Calculated properties

| Crystal | Space group | Theory | Enthalpy of formation [eV per atom] |
|---|---|---|---|
| KTl₃C₄O₁₂ | R32 | r2SCAN meta-GGA | -1.25 |
| InIrLa₃ | Cm | r2SCAN meta-GGA | -0.63 |
| Co₂YSiP | I4mm | r2SCAN meta-GGA | -0.92 |
| Zr6AuTe2 | P-62m | r2SCAN meta-GGA | -0.66 |
| MnAs₂ | Pnnm | r2SCAN meta-GGA | -0.28 |
| AlGaCuZr | Pmmm | r2SCAN meta-GGA | -0.46 |
| SnLiRbAs₂ | C2/m | r2SCAN+rVV10 | -0.54 |
| Sr₂Mn₂CmO₇ | I4mm | r2SCAN+U | -2.80 |